According to AK13, rhombohedral LuGaAl₂O₆ [R3m, No. 160] has a calculated lowest direct band-gap energy E_dir of 4.088 eV.

At the OFR2 level, orthorhombic TiCu₂ [Cmcm, No. 63] shows a DOS within ~0.2 eV of EF of 0.528 states/eV per atom.

At the PBEsol+U level, EuVNiAs2 [I-4m2] shows a net magnetization of 1.60 μ_B/atom.

At the PBEsol level, rhombohedral TaW₂B₆ [R-3m, No. 166] (uniaxially strained by -1.5% along [11-20], zero transverse strain) shows a DOS within ~0.2 eV of EF of 0.301 states/eV per atom, a ΔE vs. the undeformed cell of 3.882 meV/atom and a σ (uniaxial, tension positive) of -9.721 GPa.

At the HSE06 level, orthorhombic CsLuInF₇ [Amm2, No. 38] shows a calculated lowest direct band-gap energy E_dir of 7.049 eV.

According to PBEsol, monoclinic Be₂ZnSe₃ [Cc, No. 9] ((001) plane strained biaxially by +1.2%) has a V/N of 18.9 Å³/atom.

At the AM05 level, hexagonal Ni₃In₂Ge [P6/mmm, No. 191] shows a DOS within ~0.2 eV of EF of 0.563 states/eV per atom.

At the MGGAC level, orthorhombic La₂PtGe₃ [Pmm2, No. 25] shows a DOS within ~0.4 eV of EF of 0.412 states/eV per atom.

According to B1WC, tetragonal Zn₄S₃Te [P-4m2, No. 115] has a calculated lowest direct band-gap energy E_dir of 2.081 eV.

At the PBEsol level, hexagonal LiBaSb [P-6m2, No. 187] shows a min. optical phonon freq. at Γ (imag. as negative) of 75.28 cm^-1.

At the MS2 level, trigonal K₃ClBr₂ [P-3m1, No. 164] (external pressure of 0.5 GPa) shows a calculated lowest direct band-gap energy E_dir of 5.261 eV.

According to r2SCAN, orthorhombic BaCa₂F₆ [Immm, No. 71] has a total (electronic + ionic) dielectric constant of 8.3.

At the r2SCAN level, monoclinic ZnCdH₂O₂F₂ [Pm, No. 6] (remark: without LO-TO splitting) shows a highest-frequency Γ mode without LO–TO splitting of 3544 cm^-1.

At the HSE06 level, Ti3Mo3AgCu [R3] shows a V/N of 15.5 Å³/atom.

At the PBEsol level, tetragonal LaLuV₂O₈ [I-4m2, No. 119] shows a CBM effective mass of 1.15 m_0.

At the PBEsol level, monoclinic BaSrCa₂S₈ [P2, No. 3] shows a ΔEf of -1.41 eV atom⁻¹.

According to PBEsol, TaAs2 [P-1] has a V/N of 17.7 Å³/atom.

At the PBEsol level, Ti3C [Cmmm] shows a calculated bandgap energy of 0.00 eV.

According to HSE06, trigonal CrFe₂Ir₉ [P-3m1, No. 164] has a V/N of 13.8 Å³/atom.

At the r2SCAN level, MgY2F8 [C2/m] (-1.5% uniaxial strain along [010]) shows a V/N of 12.8 Å³/atom.

According to PBEsol, SrCu2O2 [I41/amd] has a V/N of 14.3 Å³/atom.

At the r2SCAN level, tetragonal Ti₂GeSi₃ [P4/nmm, No. 129] shows a DOS within ~0.4 eV of EF of 0.718 states/eV per atom.

At the HSE06 level, tetragonal MgNi₂Al [P4/mmm, No. 123] shows a DOS within ~0.2 eV of EF of 0.307 states/eV per atom and a mean Fermi speed of 9.064 10⁵ m/s.

At the r2SCAN level, orthorhombic InGa₂Zn [Pmmm, No. 47] shows a V/N of 19.3 Å³/atom.